| compound | symmetry | functional | heat of formation [eV atom⁻¹] |
|---|---|---|---|
| Y<sub>2</sub>ScGa<sub>2</sub> | C2/m | DFT-r2SCAN | -0.60 |
| La<sub>2</sub>Ir<sub>3</sub>CuSn<sub>4</sub> | P-4m2 | DFT-r2SCAN | -0.62 |
| Cr2TiSe4 | C2/m | DFT-r2SCAN | -1.01 |
| Ni2SbTe | Pbcm | DFT-r2SCAN | -0.20 |
| Sr<sub>2</sub>YAg<sub>2</sub> | P4/mbm | DFT-r2SCAN | -0.15 |
| U<sub>3</sub>CrSb<sub>5</sub> | P6<sub>3</sub>/mcm | DFT-r2SCAN | -0.56 |
| C<sub>5</sub>H<sub>4</sub>N<sub>2</sub>O<sub>5</sub>Sr | P2<sub>1</sub>/c | r²SCAN+rVV10 | -0.99 |
| Cs2TeF6 | P63mc | DFT-r2SCAN | -2.66 |
| CaCo<sub>2</sub>Si<sub>4</sub>O<sub>12</sub> | C2 | r²SCAN+U | -2.61 |
| Fe2ScTiO6 | R3 | r²SCAN+U | -2.67 |
| CaLaRh<sub>2</sub>As<sub>2</sub> | Imm2 | DFT-r2SCAN | -1.12 |
| Os2MnAl | Fm-3m | DFT-r2SCAN | -0.33 |
| Sc<sub>2</sub>CoCu | P4/mmm | DFT-r2SCAN | -0.27 |
| YNi<sub>2</sub>RuGa<sub>4</sub> | R-3m | DFT-r2SCAN | -0.48 |
| Fe<sub>2</sub>As<sub>2</sub>O<sub>7</sub>·2H<sub>2</sub>O | P2<sub>1</sub>/c | r²SCAN+U | -1.38 |
| Na2CeBr6 | R-3 | r²SCAN+rVV10 | -1.77 |